Calculated properties

cubic intermetallic SrMg [Pm-3m, cubic] | r2SCAN | ε_2 at 3 eV excluding the intraband (Drude) term: 4.6 | ε_2 at 5 eV excluding the intraband (Drude) term: 1.3
Ca2LaCu2Al7 [R-3m] | r2SCAN | ε_2 at 0.5 eV excluding the intraband (Drude) term: 83 | ε_2 at 0.75 eV excluding the intraband (Drude) term: 43 | ε_2 at 1 eV excluding the intraband (Drude) term: 39 | ε_2 at 1.25 eV excluding the intraband (Drude) term: 37 | ε_2 at 1.5 eV excluding the intraband (Drude) term: 30 | ε_2 at 2 eV excluding the intraband (Drude) term: 23
monoclinic intermetallic Ca2Ir2GaSn3 [Cm, monoclinic] | r2SCAN | ε_2 at 0.5 eV excluding the intraband (Drude) term: 36 | ε_2 at 0.75 eV excluding the intraband (Drude) term: 36 | ε_2 at 1 eV excluding the intraband (Drude) term: 22 | ε_2 at 1.25 eV excluding the intraband (Drude) term: 16 | ε_2 at 1.5 eV excluding the intraband (Drude) term: 19 | ε_2 at 2 eV excluding the intraband (Drude) term: 13
Sr2Pd3Sn4Ge [P-4m2] | r2SCAN | ε_2 at 0.5 eV excluding the intraband (Drude) term: 74 | ε_2 at 0.75 eV excluding the intraband (Drude) term: 47 | ε_2 at 1 eV excluding the intraband (Drude) term: 40 | ε_2 at 1.25 eV excluding the intraband (Drude) term: 31 | ε_2 at 1.5 eV excluding the intraband (Drude) term: 20 | ε_2 at 2 eV excluding the intraband (Drude) term: 11